compound  space group  method  net magnetization [μ_B/atom]
spinel cadmium aluminum selenide  -  r²SCAN  0.0
titanium(II) telluride (TiTe)  P63/mmc, hexagonal  r²SCAN  0.0